DFT results

With r2SCAN, with a core hole, we obtain for Re2RuO6 (Pbcn) (element: Ru) a mean Ru 3d5/2 binding energy with a core hole of 280.91 eV and a range of the Ru 3d5/2 binding energies over the sites of 0.00 eV.